[HSEsol] KRb2F3 (space group C2/c, monoclinic) (remark: doubtful: it includes the strain energy of another functional's geometry): energy of mixing from KF and RbF in the Fm-3m structure = 5.922 meV/atom
[GGA-PBEsol] GaAl4Sb5 (space group R3m), (11-20) surface, 4.4 Å film: computed smallest direct gap = 1.423 eV; vs measured: Al0.8Ga0.2Sb (alloy, F-43m): band gap 1.49 eV (300 K, cast ingot, p-type 8.6e17 to 2.8e18 cm-3, optical)